[optB88-vdW//rev-vdW-DF2] Si2H6* dissociation to SiH3SiH2* + H* on Cl/Rh(111) with 6.0 Cl atoms/nm², cell cross-section 1.01 nm^2 (remark: the same calculation in rev-vdW-DF2 missed its lab check on clean surfaces' barriers; a bond is so stretched that an adsorbate may be little more than its pieces; an adsorbed state may be short-lived; the saddle has no imaginary mode on a rigid slab; the saddle is mainly another motion than the bond's breaking): reverse Ea relative to isolated adsorbed products = 2.57 eV
[r²SCAN+rVV10//rev-vdW-DF2] BCl2* dissociation to BCl* + Cl* on B/Ru(0001) with 23.6 B atoms/nm², cell cross-section 1.02 nm^2 (remark: the same calculation in rev-vdW-DF2 missed its lab check on clean surfaces' barriers; the surface itself rearranges; the layer has a lower arrangement that the search missed; the barrier may be too high, as the path starts above the reactants' lowest state; the layer rearranges into a lower form than its reference; the search may have missed a lower arrangement of the layer): reverse Ea relative to isolated adsorbed products = 1.22 eV
[rev-vdW-DF2] surface reaction CH3OH_ads → CH3_ads + OH_ads on Mo(110) with a F precoverage of 7.1 × 10¹⁴ atoms/cm², cell cross-section 1.12 nm^2 (remark: this method missed its lab check on clean surfaces' barriers; the layer rearranges into a higher form than its reference, and a lower one may exist; the barrier may be too high, as the path starts above the reactants' lowest state): reverse Ea relative to isolated adsorbed products = 2.57 eV